Ru on the Si site at the coincidence interface between tetragonal MoSi₂(110) and Ti-terminated TiN(111), most stable site, one solute atom per 0.71 nm², matched at 4:9 surface cells, rotated by 0.1°, TiN strained by 0.9% and 0.6% by r2SCAN (remark: an idealized interface, with no sites tried inside the TiN; may not be fully relaxed) -> shortest Ru–Mo interatomic distance involving the solute 2.55 angstrom, shortest Ru–Ti interatomic distance involving the solute 2.58 angstrom, shortest Ru–Si interatomic distance involving the solute 2.60 angstrom, shortest Ru–N interatomic distance involving the solute 3.30 angstrom, Ru solute charge from Bader analysis -0.89 e, local magnetic moment of the Ru solute from Hirshfeld analysis 0.00 μ_B